compound & symmetry & system & theory & remark & result \\
\hline
TaWO3 & Cm & - & revTPSS & doubtful: it includes the strain energy of another functional's geometry & energy of formation -1.78 eV/atom \\
FeMn2O6 & Cmce & freestanding sheet, 2 layers & PBE+D3(BJ) & not the ground state & net moment 0.89 μB/atom \\
rock-salt zirconium monocarbide & Fm-3m & Ti_Zr, 1 in 16 & LDA & - & density of states within about 0.4 eV of the Fermi level 0.158 states/eV per atom \\
boron nitride & - & (110)-cut slab, about 8 Å thick, with Al for the outermost B & PBEsol & - & mean distance to the nearest neighbour 1.598 Å; height between the outermost atoms 6.922 Å; distance from a replaced site to the nearest atom of the rest of the film 1.806 Å \\
HfSeTe & P3m1 & freestanding sheet, 1 layer & r2SCAN & - & work function 4.75 eV \\
1T-chromium ditelluride & - & freestanding sheet, 2 layers & rVV10 & - & mean distance to the nearest neighbour 2.724 Å; height between the outermost atoms 9.431 Å; mean spacing of the layers 6.232 Å \\
Cd2SSe(11-20) surface & P3m1 & 6.4 Å film & PBE & - & electron affinity 4.11 eV \\
beta-trilithium phosphate & - & Mn_Li (site 1 of 2), 8.33% Mn & LDA+U & - & net spin moment of the cell 4.031 μB; largest spin moment on one atom 4.031 μB \\
C14 Al2Hf(10-10) surface & P6_3/mmc & 4.5 Å film & PBEsol & - & surface energy 1.84 J/m2 \\
NbScP2Br2 & Pm & freestanding sheet, 2 layers & HSE03 & doubtful & ionization energy 5.99 eV \\
NbHf3N4 & Pm-3m & Hf_Nb⁰, 32-atom cell & WC & doubtful & density of states within about 0.4 eV of the Fermi level 0.350 states/eV per atom \\
zinc-blende SiGe(110) surface & - & 9.9 Å film, hydrogen-capped & WC & - & ionization energy 4.53 eV \\
Sn2NbTiBa4O12 & I4/mmm & - & PBEsol & - & theoretical band gap 0.00 eV \\
SnSi2 & I-4m2 & (100) surface, 6.2 Å film, hydrogen-capped & PET-OMat-S (machine-learned potential) & - & surface energy relative to the bulk and H2 molecules 0.137 J/m² \\
NiCuAl & F-43m & (110) surface, 9.9 Å film & LDA & - & theoretical band gap 0.00 eV \\
KO4Br & I41/a & Rb substituting for K, 1 in 4 & PET-OMat-S (machine-learned potential) & - & substitution energy -0.01 eV \\